First-principles data

With r²SCAN, we obtain for a (01-11)-oriented surface of trigonal La13Gd3O23 (#156) a surface energy of 0.76 J/m².